Computed values

At the r2SCAN meta-GGA level, Na2GaSO4F3 (Pbcn) (element: Na) shows a binding energy of the most weakly bound Na atom of 5.81 eV, a voltage to remove the most loosely bound sodium atom of 5.81 V, a volume occupied by the most loosely bound sodium atom of 1.9 Å^3 and a M_tot(cell with one Na atom removed) − M_tot(pristine cell) of 1 μB.
At the r2SCAN meta-GGA level, ordered NaTa0.5Nb0.5O3 (R3) (element: Na) shows a binding energy of the most weakly bound Na atom of 5.58 eV, a voltage to remove the most loosely bound sodium atom of 5.58 V, a volume occupied by the most loosely bound sodium atom of -8.7 Å^3, a M_tot(cell with one Na atom removed) − M_tot(pristine cell) of 1 μB and a voltage for removal of the first Na atom of 5.58 V.
At the r2SCAN meta-GGA level, NaPO3 (P-1) (element: Na) shows a binding energy of the most weakly bound Na atom of 5.88 eV, a voltage to remove the most loosely bound sodium atom of 5.88 V, a volume occupied by the most loosely bound sodium atom of -3.9 Å^3, a M_tot(cell with one Na atom removed) − M_tot(pristine cell) of 1 μB and a voltage for removal of the first Na atom of 5.88 V.
According to r2SCAN meta-GGA, Na2ZnSiO4 (Pc) (element: Na) has a binding energy of the most weakly bound Na atom of 4.58 eV, a voltage to remove the most loosely bound sodium atom of 4.58 V, a volume occupied by the most loosely bound sodium atom of -1.0 Å^3, a M_tot(cell with one Na atom removed) − M_tot(pristine cell) of 1 μB and a voltage for removal of the first Na atom of 4.58 V.
At the r2SCAN meta-GGA level, rhombohedral NbNaO3 (R3c) (element: Na) shows a binding energy of the most weakly bound Na atom of 5.01 eV, a voltage to remove the most loosely bound sodium atom of 5.01 V, a volume occupied by the most loosely bound sodium atom of -0.9 Å^3, a M_tot(cell with one Na atom removed) − M_tot(pristine cell) of 1 μB and a voltage for removal of the first Na atom of 5.01 V.